1. gamma-YDS, (010) slab, film 5.4 angstroms in thickness: rev-vdW-DF2 (remark: doubtful: it includes the strain energy of another functional's geometry) specific surface energy 1.3 J m-2
2. 2H-elemental silver, (0001) slab, film 14.5 angstroms in thickness: rSCAN (remark: doubtful: it includes the strain energy of another functional's geometry) specific surface energy 0.9 J m-2; vs measured: Ag (Fm-3m): mean surface energy = 1.14 J/m² (crystal-vapour)
3. Y2ScInN4 [I-4m2, tetragonal], (100) slab, film 7.2 angstroms in thickness: r2SCAN meta-GGA specific surface energy 1.1 J m-2
4. TiC [P63/mmc], (10-10) surface, 6.2 Å film: SevenNet-0 (machine-learned potential) specific surface energy 2.1 J m-2; vs measured: TiC (Fm-3m): mean surface energy = 1.19 J/m² (polycrystal)
5. cesium chloride [Pm-3m, cubic], (110) slab, film 8.4 angstroms in thickness: r2SCAN meta-GGA (remark: doubtful: it includes the strain energy of another functional's geometry) specific surface energy 0.2 J m-2
6. ordered Hf0.5Ti0.5Si [Pmc21, orthorhombic], (010) slab, film 15.3 angstroms in thickness: DFT (PBEsol) specific surface energy 2.6 J m-2
7. Li2VAlO4 [Pmmn, orthorhombic], (100) slab, film 6.0 angstroms in thickness: r²SCAN+D3(BJ) (remark: doubtful: it includes the strain energy of another functional's geometry) specific surface energy 1.0 J m-2
8. Ba6SiGeI4 [Fdd2, orthorhombic], (010) slab, film 3.6 angstroms in thickness: DFT (PBE) specific surface energy 0.3 J m-2
9. Pt2Al3 [P-3m1, trigonal], (10-10) slab, film 7.3 angstroms in thickness: DFT (PBEsol) specific surface energy 2.1 J m-2
10. theta-aluminium oxide, (100) slab, film 11.6 angstroms in thickness: DFT (PBE) specific surface energy 0.6 J m-2; vs measured: Al2O3 (phase not stated): mean surface energy = 0.905 J/m² (polycrystal)
11. Mg2Ag [I4/mmm, tetragonal], (001) slab, film 20.2 angstroms in thickness: PBE+D2 (remark: doubtful: it includes the strain energy of another functional's geometry) specific surface energy 1.1 J m-2
12. distrontium cuprate [Immm, orthorhombic], (001) slab, film 19.1 angstroms in thickness: PBE+D3 specific surface energy 0.8 J m-2
13. cubic SbNa3 [Fm-3m, cubic], (110) slab, film 8.0 angstroms in thickness: r2SCAN meta-GGA specific surface energy 0.5 J m-2
14. InGaTe5 [I-4, tetragonal], (100) slab, film 4.0 angstroms in thickness: DFT-LDA (remark: doubtful: it includes the strain energy of another functional's geometry) specific surface energy 0.3 J m-2
15. diplatinum silicide [I4/mmm, tetragonal], (100) slab, film 7.9 angstroms in thickness: DFT (PBEsol) specific surface energy 1.9 J m-2
16. HfMoN2 [P-6m2], (11-20) surface, 5.9 Å film: r2SCAN meta-GGA specific surface energy 1.8 J m-2